DFT results

crystal, space group, functional, energy above the rivals' mixture by the RPA [meV per atom]
tetragonal ScMn₂B₂, I4/mmm, the RPA on the rivals' mixture (on r²SCAN's orbitals), 75
orthorhombic RhAs, Pnma, the RPA on the rivals' mixture (on r²SCAN's orbitals), 2
Mg3CdS4, P-43m, the RPA on the rivals' mixture (on r²SCAN's orbitals), 38
Zr2AlN, P63/mmc, the RPA on the rivals' mixture (on r²SCAN's orbitals), 34
rhombohedral LuZrN₂, R3̄m, the RPA on the rivals' mixture (on r²SCAN's orbitals), 14
monoclinic HfTe₃, P2₁/m, the RPA on the rivals' mixture (on r²SCAN's orbitals), 21
rhombohedral Ti₃N₂, R3̄c, the RPA on the rivals' mixture (on r²SCAN's orbitals), 52
monoclinic Mg₃SeS₂, Cc, the RPA on the rivals' mixture (on r²SCAN's orbitals), 39
tetragonal W₃B₂, P4/mbm, the RPA on the rivals' mixture (on r²SCAN's orbitals), 36